Simulation summary

Calculations on the reaction Ru(C6H6)* → Ru* + C6H6* on Al/Ru-terminated RuAl(110) with rev-vdW-DF2 yield a Ru-C distance in the transition state (breaking bond) of 2.87 Å, a magnitude of the transition state's imaginary frequency (rigid slab) of 143 cm-1, a net Bader charge on the adsorbate in the transition state of -1.39 e and a zero-point correction to the forward barrier of -0.09 eV.